At the r²SCAN+rVV10//rev-vdW-DF2 level, Al(N(CH3)2)F* → AlF* + N(CH3)2* on the Al-terminated Al3Ti(110) surface (remark: the same calculation in rev-vdW-DF2 missed its lab check) shows a forward activation barrier from the adsorbed reactant of 1.02 eV.
At the r²SCAN+rVV10//rev-vdW-DF2 level, the ZnBr/Mo(110) adsorption system (remark: the same calculation in rev-vdW-DF2 missed its lab check) shows a formation energy (reference species: Zn(s), HBr(g), H2(g)) of -2.14 eV.
According to LDA, vacancy-compensated Ca-doped Hf0.5Zr0.5O2 (monoclinic, P21/c) with 3.12% Ca on cation sites and 1.56% vacancies on O sites (coherent with the (111) plane of the polar phase at +3% biaxial strain, in its own most stable orientation, one SQS supercell (Zr16Hf15CaO63)) (remark: not checked against measurements) has a ΔE relative to the polar Pca2_1 film of -44.3 meV per formula unit.
According to r2SCAN, the Cu adatom on the Al/Cu-terminated (100) surface of C2/m CuAl (ideally cut from the bulk at the most stable terminating plane, unit-cell β of 125°) (remark: not checked against measurements; a lower form of the defect may exist; this ideal face wouldn't be stable in equilibrium) has an effective attempt frequency ν* (Vineyard) for migration along [0-10] of 1.9 THz and a ν_imag at the saddle point (magnitude), along [0-10] of 0.4 THz.
According to LAK + Boltzmann transport with a constant relaxation time, Sc3GaC (Pm-3m, no. 221) (DFT-r2SCAN optimised crystal structure) (remark: the same calculation in r2SCAN missed its lab check on Hall coefficients for a constant mean free path; its Fermi surface is small, so slight doping could change this greatly) has an ordinary R_H at 295 K (low-field limit, negative if electron-like) of -148 ×10⁻¹⁰ m³/C.
At the transition-state theory on r²SCAN+rVV10 level, one CO molecule in amorphous hydrogenated silicon carbonitride (a-SiCN:H) containing 39 at.% hydrogen (Si36N22C28H54 model) (remark: not checked against measurements; the glass is a bond-switching model; for the intact gas, which may also react with the glass; uncertain by an order of magnitude or more; a real film may be far more permeable; in some cells the gas only turns or shifts at the saddle) shows a log10 of the permeability coefficient in mol/(m·s·Pa) at infinite dilution and 25 °C, median over 5 simulation cells of -22.2, a log10 of the permeability coefficient in mol/(m·s·Pa) at infinite dilution and 200 °C, median over 5 simulation cells of -19.5 and a log10 of the permeability coefficient in mol/(m·s·Pa) at infinite dilution and 400 °C, median over 5 simulation cells of -18.1.
At the scalar-relativistic MP2 level, an isolated pair of neutral Be and Rb atoms (lowest electronic state found, spin-unrestricted) (remark: unlike r2SCAN's) shows a net number of unpaired electrons at 0.8 Å of 1, a net number of unpaired electrons at 1.1 Å of 1, a net number of unpaired electrons at 1.2 Å of 1 and a net number of unpaired electrons at 1.8 Å of 1.
At the PBE0-D3(BJ)/SMD//B3LYP-D4 with no outer waters and a literature proton hydration energy level, the aqueous ionization of [Cu(H3SiO4)(H2O)5]⁺ to [Cu(H3SiO4)(OH)(H2O)3] and H⁺ accompanied by H2O loss (ligand, in any protonation state: silicate) (remark: the same calculation in ωB97M-V/SMD missed its lab check; the method's mean absolute error on like measurements is 4.1 log units) shows an ionisation constant pKa at 25 °C of 7.0.
At the DD-RSH-CAM level, an yttrium substitutional on strontium in cubic SrTiO3 (Pm-3m, no. 221) (remark: this method missed its lab check) shows a (0/+) level relative to the valence band maximum of 3.98 eV and a (0/+) level's depth below the conduction band minimum of 0.29 eV.
At the HISS level, a Si dangling bond (backed by three C) with added OH near the interface of SiO2 on the polar faces of 4H-SiC (0.8 Å into the 4H-SiC from interface 1, the Si face, (0001), of 4H-SiC against SiO2) (remark: one site in one model; the site was built around H, so may be tight; a lower structure may be missing; not checked against measurements) shows a passivation reaction energy (negative if exothermic) exchanging atoms with O2 molecules and H2 molecules (Fermi level at mid-gap of 4H-SiC) of -4.44 eV and a passivation reaction energy (negative if exothermic) from H2O, releasing 1/2 H2 (Fermi level at mid-gap of 4H-SiC) of -1.68 eV.
According to r²SCAN-D4//ωB97X-D3(BJ), the electron-attachment-induced cleavage of vapor-phase ZrFCl into neutral ZrCl and the atomic fluorine anion (remark: not checked against measurements; a ground state's spin is unsure) has a 0 K thermochemical threshold energy of 3.47 eV.
According to ωB97M-V/C-PCM//B3LYP-D4, the splitting of the Si–Si bond of the SiGe model cluster Si(GeH3)(SiH3)(OH)-SiH3 in water with OH⁻ as the etching species (1 M etchant, 3 more waters treated explicitly, associative channel) (remark: this method missed its lab check) has a Gibbs free energy of association of the separated reactants into the reactant complex at 25 °C of -17.3 kJ/mol, a Gibbs free energy of the first transition state (Si-O bond formation) relative to the separated reactants at 25 °C of 30.3 kJ/mol, a free energy of intermediate 1 (adduct) at 25 °C with respect to the separated reactants of -8.7 kJ/mol, a Gibbs free energy of TS2 (Si–Si bond cleavage) relative to the separated reactants at 25 °C of 17.7 kJ/mol, a free energy of intermediate 2, with the bond cleaved and a new group on the centre, relative to the isolated reactants at 25 °C of -6.8 kJ/mol and a ΔG(separated reactants → H-transfer TS3) at 25 °C of -5.7 kJ/mol.
According to LAK on r²SCAN geometries, an O atom (bonded to 2 In and 1 Ga; 3.36 Å from the defect) at an O vacancy holding one H (charge +1; as H on metal; the missing O was bonded to 3 In; nearest metals In at 2.1 Å, In at 2.1 Å, In at 2.6 Å, In at 3.3 Å and Zn at 3.5 Å) in amorphous oxide with a metal composition of In:Ga:Zn = 2:1:2 (remark: such values missed their lab check; a learned potential made the glass; the sign means little, as η is near 1) has a ¹⁷O C_Q of 3.27 MHz.
According to scalar-relativistic CCSD(T), a neutral Os atom interacting with a neutral Pt atom in vacuum (head-on impact, CM-frame energies, lowest electronic state obtained) (remark: not checked against measurements; lacks spin-orbit coupling, which matters here; less sure, as one determinant describes the pair poorly) has a classical turning point at 1 eV of 1.859 Å.
At the r²SCAN+rVV10 level, a near-interface Ge dangling bond backed by three Ge, GeO2 on Ge(001) (1.5 Å into the Ge from interface 2, total charge 0, reaction: Ge• + H2O → Ge-OH + H) (remark: one path at one site in one model; the released atom ends up bonded, not free; an end point may not be fully relaxed; not checked against measurements) shows an energy of the initial state with respect to the neutral dangling bond plus free H2O of -0.29 eV.
At the LAK on r²SCAN geometries level, Ga-site-doped GaN (P63mc, [Be]/([Be]+[Ga]) = 2.78%, N_Be = 1.2×10²¹ cm⁻³) (periodic dopants in charge state q = 0, undoped lattice parameters from r2SCAN, w/o SOC) (remark: the same calculation in HSE06 missed its lab check) shows a theoretical bandgap shift of the undoped host with the same number of holes and a uniform compensating background of 0.027 eV, an optical bandgap increase of the undoped host with as many holes in a homogeneous neutralizing background of 0.298 eV, an optical mass of the pristine host at the same hole density with compensating jellium of 1.47 m0 and an unscreened ħω_p (undoped host, same hole concentration in jellium) of 1.07 eV.